Within RPBE, the (110) surface of YHgCd2 (space group Cmcm) (remark: on (110), next to Y) is found to have a DFT-RPBE H₂ dissociation barrier starting from the gas-phase molecule of 0.437 eV and a transition-state energy ETS for dissociative adsorption of H₂ with the RPBE functional of 0.44 eV.
In the lab, NbSi2 (P6222) shows a work function of 4.34 eV. Within DFT (LDA), the C40 NbSi₂ (10-11) surface (space group P6₂22) is found to have a work function of 4.83 eV.
The (111) facet of erbium palladium antimonide (Er₃Pd₈Sb₄) (space group Fm-3m) was studied in DFT-r2SCAN, where its surface energy per unit area equals 1.17 J/m2.
nickel hafnium antimonide (Ni₂HfSb) (space group P6₃/mmc) was studied in DFT-PBEsol, where its net magnetization equals 0.00 μ_B/atom.